DFT results

r²SCAN gives a neutral molybdenum-site vacancy (V(Mo)) (15-fold site) in Mo10Si5P in C2 (32-atom cell) a N(E) within ~0.4 eV of EF of 0.604 states/eV per atom.
GGA-PBEsol predicts that a neutral Ti vacancy (7-fold site) in Ti4Ir2Co in R-3m (28-atom cell) has a N(E) within ~0.4 eV of EF of 0.837 states/eV per atom and a maximum local spin moment of 0.000 μB.
HSE predicts that neutral antisite mercury on the cadmium sublattice (Hg(Cd)) in CdHg2ZnTe4 in P-42m (32-atom cell) has a calculated maximum gap around the Fermi energy of 0.776 eV and a calculated gap between the highest occupied and lowest unoccupied levels of 0.776 eV.
GGA-PBEsol gives IrCo4Al5 in Cmmm an incompressibility of 203 GPa.
HSE gives a (10-10) slab of Cs3ClBr2 in P-3m1 (4.3 Å film) a CBM depth below vacuum of 1.37 eV.
HSE predicts that Ag substituting for Ni in Ti3Ni2Si4 in C2/m (1 in 8) has a N(E) within ~0.4 eV of EF of 0.355 states/eV per atom.
GGA-PBEsol gives a (0 0 1) slab of LaIn3Bi2 in C2/c (9.2 Å film) a N(E) within ~0.2 eV of EF of 0.455 states/eV per atom.
r²SCAN predicts that a (0 0 1) slab of LaO in I-43m (11.1 Å film) has a N(E) within ~0.2 eV of EF of 0.493 states/eV per atom.
r2SCAN+SOC gives a tantalum dopant on a niobium site (Ta(Nb)) in Hf3NbN4 in R-3m (1 in 4) a N(E) within ~0.4 eV of EF of 0.312 states/eV per atom.
LDA predicts that a (1 0 0) slab of ordered PbSe0.5Te0.5 in I41/amd (12.6 Å film) has an ionization energy of 4.72 eV.
HSE predicts that Sc7TaPt2Pd4Zn2 in R3m (far pair) has a N(E) within ~0.4 eV of EF of 0.521 states/eV per atom.
HSE06+D3(BJ) gives HfZrV2Se8 in C2/m a maximum local spin moment of 1.667 μB.
B3LYP gives a germanium dopant on a lithium site (Ge(Li)) in ilmenite-type LiNbO3 in R-3 (1 in 8) a calculated maximum gap around the Fermi energy of 2.704 eV, a calculated gap between the highest occupied and lowest unoccupied levels of 0.000 eV, a net magnetic moment of the simulation cell (spin only) of 1 μB and a maximum local spin moment of 0.133 μB. Experimentally, undoped LiNbO3 (R3c) has a band gap of 4.0 eV (approximate).
SG4 gives Mo substituting for Co in B2 CoAl in Pm-3m (1 in 16) a N(E) within ~0.4 eV of EF of 0.546 states/eV per atom.
LDA predicts that a selenium dopant on an iodine site (Se(I)) (next to 2 I) in SbI3Cl8 in P-1 (11.1% Se) has a net magnetic moment of the simulation cell (spin only) of 1 μB and a maximum local spin moment of 0.216 μB.
AM05 gives Se substituting for Cl in BaH2O7Cl2 in C2/c (1 in 4) a calculated maximum gap around the Fermi energy of 4.530 eV and a calculated gap between the highest occupied and lowest unoccupied levels of 0.568 eV.
GGA-PBEsol gives a (0 1 0) slab of V9Cu in Cmmm (5.9 Å film) a surface energy γ of 2.64 J m-2.
HSE predicts that V2SiN2S2 in P-6m2 has a calculated maximum gap around the Fermi energy of 0.288 eV and a calculated gap between the highest occupied and lowest unoccupied levels of 0.288 eV.
r²SCAN predicts that the (101) surface of Y5Au4Al in P4/mmm (7.0 Å film) has a workfunction of 3.43 eV.
r²SCAN predicts that a neutral molybdenum-site vacancy (V(Mo)) (site 4 of 5) in TaWMo5 in I4mm (35-atom cell, from the pure elements) has an E_form of 3.95 eV.
HSE06+D3(BJ) gives a bromine dopant on a sulfur site (Br(S)) (site 1 of 4) in HfZrNb2S8 in C2/m (1 in 16) (remark: doubtful: it includes the strain energy of another functional's geometry) a substitutional energy of -0.82 eV.
GGA-PBEsol predicts that a (1 1 0) slab of La5AgZn4 in P4/mmm (5.3 Å film) (remark: doubtful: the cells may differ in a second way, such as a distortion that only some of them made, so their differences needn't come from the stated change) has a surface energy γ of 0.94 J m-2.
optB86b-vdW predicts that Hf substituting for V in VIr3 in Pm-3m (1 in 8) (remark: doubtful: it includes the strain energy of another functional's geometry) has a substitutional energy of -1.31 eV.
optB88-vdW gives neutral antisite hafnium on the bismuth sublattice (Hf(Bi)) in Hf3Zr3ZnBi2 in P31m (27-atom cell, from the pure elements) (remark: doubtful: it includes the strain energy of another functional's geometry) an E_form of 2.24 eV.